Computed values

Formula & Symmetry & System & Method & Remark & Result \\
\hline
Ge3C2 & Imm2 & on the lattice of Si3C2 & rev-vdW-DF2 & - & density of states N(E) averaged over approximately EF ± 0.2 eV 0.126 states/eV per atom \\
WTi2VSi4 & Pmm2 & -2.25% biaxial strain in the (001) plane & DFT (PBEsol) & - & density of states N(E) averaged over approximately EF ± 0.2 eV 0.596 states/eV per atom \\
tetragonal MoWO5 & #107 & at p = 9 GPa & DFT (PBE) & - & density of states N(E) averaged over approximately EF ± 0.2 eV 0.396 states/eV per atom \\
orthorhombic Fe4Ni & #69 & (001) plane strained biaxially by -1% & DFT-LDA & - & density of states N(E) averaged over approximately EF ± 0.2 eV 1.139 states/eV per atom; spin polarization ratio near the Fermi energy 10.23 %; max. atomic spin moment ms 2.006 μB; E_strained − E_unstrained 3.113 meV/atom; average in-plane normal stress (+ tensile, − compressive) -4.763 GPa \\
hexagonal AgIn & #187 & (11-20) plane strained biaxially by +1% & r2SCAN+rVV10 & - & density of states N(E) averaged over approximately EF ± 0.2 eV 0.258 states/eV per atom; Fermi velocity averaged over the Fermi surface 12.10 10⁵ m/s \\
B2 RuTi & - & - & revPBE & - & density of states N(E) averaged over approximately EF ± 0.2 eV 0.255 states/eV per atom; Fermi velocity averaged over the Fermi surface 7.062 10⁵ m/s \\
NiFI & - & two-dimensional crystal & WC & - & density of states N(E) averaged over approximately EF ± 0.2 eV 0.357 states/eV per atom; spin polarization ratio near the Fermi energy -29.74 %; max. atomic spin moment ms 1.352 μB \\
tetragonal SrZrZn4Si4 & #99 & - & DFT-LDA & doubtful & density of states N(E) averaged over approximately EF ± 0.2 eV 0.302 states/eV per atom \\
Nb2SiN & P4/mmm & +0.75% shear strain between [110] and [001] & DFT (PBE) & - & density of states N(E) averaged over approximately EF ± 0.2 eV 0.617 states/eV per atom; Fermi velocity averaged over the Fermi surface 5.448 10⁵ m/s; E_strained − E_unstrained 0.160 meV/atom; τ 0.494 GPa \\
B1 YS & - & - & DFT (PBE) & - & density of states N(E) averaged over approximately EF ± 0.2 eV 0.466 states/eV per atom; Fermi velocity averaged over the Fermi surface 8.559 10⁵ m/s \\
trigonal Cr2Nb4C3 & #164 & same cell size and shape as Ta2Nb4C3 & DFT (r2SCAN) & doubtful & density of states N(E) averaged over approximately EF ± 0.2 eV 0.462 states/eV per atom \\
tetragonal TiCoCuPt & #99 & - & DFT (PBEsol) & doubtful & density of states N(E) averaged over approximately EF ± 0.2 eV 0.527 states/eV per atom; Fermi velocity averaged over the Fermi surface 2.212 10⁵ m/s; Drude plasma energy ħω_p averaged over directions 2.574 eV; intraband plasma frequency ωp (E ∥ ab) 2.967 eV \\
orthorhombic Cu6AlSn & #25 & -1.5% uniaxial strain parallel to [001] & DFT (PBEsol) & - & density of states N(E) averaged over approximately EF ± 0.2 eV 0.294 states/eV per atom; E_strained − E_unstrained 1.417 meV/atom; applied uniaxial stress (σ > 0 for tension) -1.764 GPa \\
cubic SnAg2Ga & #225 & at p = 12 GPa & DFT-LDA & - & density of states N(E) averaged over approximately EF ± 0.2 eV 0.378 states/eV per atom; Fermi velocity averaged over the Fermi surface 12.45 10⁵ m/s \\
Pb2Zr2Se3Te3 & Amm2 & - & DFT (r2SCAN) & doubtful: the k-mesh, or the interpolation on it, may be too coarse & density of states N(E) averaged over approximately EF ± 0.2 eV 0.177 states/eV per atom \\
cubic Ti6NiZn & #200 & - & DFT (PBEsol) & - & density of states N(E) averaged over approximately EF ± 0.2 eV 1.293 states/eV per atom \\
monoclinic ZrSnS2Se2 & #8 & +2.4% biaxial (100) strain at constant perpendicular cell length & DFT (PBE) & doubtful & density of states N(E) averaged over approximately EF ± 0.2 eV 0.163 states/eV per atom \\
CuSnO2 & - & two-dimensional crystal & optB86b-vdW & doubtful & density of states N(E) averaged over approximately EF ± 0.2 eV 0.250 states/eV per atom \\
Ti5Se4 & I4/m & - & DFT (r2SCAN) & - & density of states N(E) averaged over approximately EF ± 0.2 eV 0.703 states/eV per atom \\
trigonal Pd2CoNi & #156 & - & revTPSS & - & density of states N(E) averaged over approximately EF ± 0.2 eV 1.178 states/eV per atom; Fermi velocity averaged over the Fermi surface 2.928 10⁵ m/s; spin polarization ratio near the Fermi energy -68.00 %; max. atomic spin moment ms 1.947 μB \\
hexagonal Ru5Pt3 & #187 & (0001) plane strained biaxially by -2% & vdW-DF-C09 & - & density of states N(E) averaged over approximately EF ± 0.2 eV 1.053 states/eV per atom \\
Ti2GaAl & P4/mmm & +1.5% biaxial strain in the (001) plane & DFT (PBE) & - & density of states N(E) averaged over approximately EF ± 0.2 eV 0.842 states/eV per atom; E_strained − E_unstrained 3.498 meV/atom; average in-plane normal stress (+ tensile, − compressive) 2.484 GPa \\
orthorhombic Pt4Pd2GeSi2 & #71 & -1.5% uniaxial strain parallel to [010] & DFT (r2SCAN) & - & density of states N(E) averaged over approximately EF ± 0.2 eV 0.267 states/eV per atom; E_strained − E_unstrained 1.386 meV/atom; applied uniaxial stress (σ > 0 for tension) -1.838 GPa \\
KTi2TaO6 & P4mm & at 15 GPa & DFT (PBE) & not the ground state & density of states N(E) averaged over approximately EF ± 0.2 eV 0.206 states/eV per atom; spin polarization ratio near the Fermi energy 68.83 %; max. atomic spin moment ms 1.023 μB \\
cubic AuHg3 & #223 & - & DFT (PBE) & doubtful & density of states N(E) averaged over approximately EF ± 0.2 eV 0.342 states/eV per atom \\
tetragonal SnNb2CGe2 & #119 & - & DFT (PBEsol) & doubtful: it relaxed to a cell whose proportions differ from the given one's by over 8% & density of states N(E) averaged over approximately EF ± 0.2 eV 0.461 states/eV per atom \\
TaSe2 & P63/mmc & - & r2SCAN+rVV10 & - & density of states N(E) averaged over approximately EF ± 0.2 eV 0.738 states/eV per atom \\
tetragonal PtZnSeTe & #123 & - & DFT (r2SCAN) & - & density of states N(E) averaged over approximately EF ± 0.2 eV 0.283 states/eV per atom; Fermi velocity averaged over the Fermi surface 10.98 10⁵ m/s \\
VO2 & P42/mnm & on the lattice of TaO2 & DFT (r2SCAN) & - & density of states N(E) averaged over approximately EF ± 0.2 eV 0.405 states/eV per atom; spin polarization ratio near the Fermi energy 100 %; max. atomic spin moment ms 1.193 μB \\
orthorhombic SnSi3C2Ge2 & #38 & at p = 6 GPa & SCAN & - & density of states N(E) averaged over approximately EF ± 0.2 eV 0.191 states/eV per atom \\
W3Mo5 & Cmm2 & +3.6% uniaxial strain along [100], other dimensions held & DFT (r2SCAN) & - & density of states N(E) averaged over approximately EF ± 0.2 eV 0.561 states/eV per atom; E_strained − E_unstrained 28.57 meV/atom; applied uniaxial stress (σ > 0 for tension) 16.13 GPa \\
HfZrN2 & P4/mmm & on the lattice of HfTiN2 & DFT (r2SCAN) & - & density of states N(E) averaged over approximately EF ± 0.2 eV 0.270 states/eV per atom; Fermi velocity averaged over the Fermi surface 11.20 10⁵ m/s \\